Calculated properties

Te2Se (No. 5); PBE+D3(BJ); volume: 28.9 Å³ per atom
wurtzite cadmium(II) oxide, (11-20) facet, 3.6-Å-thick slab; r2SCAN+rVV10; ionization potential: 5.86 eV
ordered ZnSe0.5S0.5 (No. 115); Stillinger-Weber (force field); volume: 21.5 Å³ per atom
TaHf4S6Te4 (No. 164), neutral Te interstitial, calculated in a cell of 45 atoms; LDA; density of states within about 0.4 eV of the Fermi level: 0.438 states/eV per atom